Computed values

Mn6NO [R-3] by r2SCAN+rVV10 (remark: not the ground state; doubtful) -> electronic density of states near the Fermi level (within about 0.2 eV) 1.419 states/eV per atom
MgTaRuPt [F-43m] by PBEsol -> electronic density of states near the Fermi level (within about 0.2 eV) 0.782 states/eV per atom, Fermi-surface average of vF 3.245 10⁵ m/s
RhNiAl2 [Pmma] by r2SCAN -> electronic density of states near the Fermi level (within about 0.2 eV) 0.429 states/eV per atom
CoPtNi2 [P4/mmm] by PBEsol+SOC -> electronic density of states near the Fermi level (within about 0.2 eV) 1.428 states/eV per atom, highest spin moment of any atom 1.752 μ_B, max. abs. orbital moment on a single atom 0.090 μ_B
Ta4W5 [I4/mmm] by rev-vdW-DF2 -> electronic density of states near the Fermi level (within about 0.2 eV) 0.592 states/eV per atom
Pd2Ge [P-62m], fixed Ni2Ge cell by r2SCAN+rVV10 -> electronic density of states near the Fermi level (within about 0.2 eV) 0.178 states/eV per atom
MoCo7 [Pmmm], on the lattice of FeCo7 by PBEsol -> electronic density of states near the Fermi level (within about 0.2 eV) 1.278 states/eV per atom, spin polarisation of the electronic states near the Fermi level -36.49 %, highest spin moment of any atom 1.522 μ_B
Ca2Pd2Zn [Immm], +3.6% shear strain between [010] and [100] by r2SCAN -> electronic density of states near the Fermi level (within about 0.2 eV) 0.396 states/eV per atom, strain-induced change in total energy 3.009 meV/atom, τ_shear 1.338 GPa
Ag2Cu3Al5 [Cm], -2.4% (100) biaxial strain, out-of-plane dimension fixed by PBEsol -> electronic density of states near the Fermi level (within about 0.2 eV) 0.221 states/eV per atom, strain-induced change in total energy 15.74 meV/atom, mean biaxial stress (tension positive) -7.309 GPa
CoPtCu6 [P-6m2] by rMS-RPBEl -> electronic density of states near the Fermi level (within about 0.2 eV) 0.521 states/eV per atom, spin polarisation of the electronic states near the Fermi level -34.92 %, highest spin moment of any atom 1.868 μ_B
Hf5ZrSn2Ge [Amm2] by OFR2 -> electronic density of states near the Fermi level (within about 0.2 eV) 0.359 states/eV per atom
Sr2ErPt4Si3 [P-4m2], fixed Sr2ErPt4Ga3 cell by PBEsol -> electronic density of states near the Fermi level (within about 0.2 eV) 1.059 states/eV per atom, spin polarisation of the electronic states near the Fermi level -53.63 %, highest spin moment of any atom 2.558 μ_B
Sc2SbS [R-3m] by MGGAC -> electronic density of states near the Fermi level (within about 0.2 eV) 0.438 states/eV per atom, Fermi-surface average of vF 4.970 10⁵ m/s
TiRuNi2Ge2 [P4mm] by HSE12s -> electronic density of states near the Fermi level (within about 0.2 eV) 0.496 states/eV per atom, C11 204.3 GPa, C12 216.1 GPa, C13 158.8 GPa, C33 277.1 GPa, C44 -463.4 GPa
V2Nb7 [C2/m], P = 2 GPa by r2SCAN+SOC -> electronic density of states near the Fermi level (within about 0.2 eV) 1.515 states/eV per atom
TaWIr6 [P-6m2], +2% (0001) biaxial strain, out-of-plane dimension fixed by r2SCAN -> electronic density of states near the Fermi level (within about 0.2 eV) 0.450 states/eV per atom, strain-induced change in total energy 29.21 meV/atom, mean biaxial stress (tension positive) 15.28 GPa
Ag5Al4 [Immm] by r2SCAN -> electronic density of states near the Fermi level (within about 0.2 eV) 0.322 states/eV per atom
Nb6GaSn [Pm-3], fixed Nb6GaGe cell by WC -> electronic density of states near the Fermi level (within about 0.2 eV) 1.434 states/eV per atom
Ni5PdSi3 [Amm2] by r2SCAN -> electronic density of states near the Fermi level (within about 0.2 eV) 0.279 states/eV per atom
Ti3Mo2C2N3 [R3m] by r2SCAN -> electronic density of states near the Fermi level (within about 0.2 eV) 0.426 states/eV per atom
Y2CuO4 [I4/mmm] by r2SCAN -> electronic density of states near the Fermi level (within about 0.2 eV) 0.097 states/eV per atom, Hill-averaged shear modulus GH 67.71 GPa, E_Hill 178.1 GPa, C11 312.8 GPa, C12 180.7 GPa, C13 56.98 GPa
LaNi2Sb2 [I4/mmm] by r2SCAN -> electronic density of states near the Fermi level (within about 0.2 eV) 0.396 states/eV per atom
hexagonal WC [P-6m2], uniaxially strained by -1.2% along [1-100] by MN15-L -> electronic density of states near the Fermi level (within about 0.2 eV) 0.123 states/eV per atom
Co7Ge [Pmm2] by MS1 -> electronic density of states near the Fermi level (within about 0.2 eV) 0.603 states/eV per atom, spin polarisation of the electronic states near the Fermi level -41.37 %, highest spin moment of any atom 1.832 μ_B
Hf2TiW3C2 [P3m1] by SCAN+rVV10 -> electronic density of states near the Fermi level (within about 0.2 eV) 0.879 states/eV per atom
Cu2NiSn [P4/mmm], -1.5% uniaxial strain along [110] by WC -> electronic density of states near the Fermi level (within about 0.2 eV) 0.430 states/eV per atom, Fermi-surface average of vF 7.204 10⁵ m/s, strain-induced change in total energy 1.706 meV/atom, longitudinal stress in uniaxial tension (+) or compression (−) -2.879 GPa
Pt2Mo-type VNi2 [Immm], (001) plane strained biaxially by +2.4% by PBEsol -> electronic density of states near the Fermi level (within about 0.2 eV) 0.924 states/eV per atom, Fermi-surface average of vF 3.306 10⁵ m/s, strain-induced change in total energy 17.18 meV/atom, mean biaxial stress (tension positive) 9.903 GPa
PrRhNiGeSb [P4/nmm], fixed PrRhNiSnSb cell by PBEsol+SOC -> electronic density of states near the Fermi level (within about 0.2 eV) 2.125 states/eV per atom, highest spin moment of any atom 1.950 μ_B, max. abs. orbital moment on a single atom 1.746 μ_B
Pd2AuAgSn4 [P-3m1] by LAK -> electronic density of states near the Fermi level (within about 0.2 eV) 0.347 states/eV per atom
Zr2Cu3AgSi4 [C222] by HSE06 -> electronic density of states near the Fermi level (within about 0.2 eV) 0.149 states/eV per atom
CeCoGeH [P4/nmm] by r2SCAN (remark: doubtful: the average over energy may be far from the value at the Fermi level itself, and can even change the other way) -> electronic density of states near the Fermi level (within about 0.2 eV) 0.955 states/eV per atom
CdSnS2 [Amm2] by HSE06 -> electronic density of states near the Fermi level (within about 0.2 eV) 0.081 states/eV per atom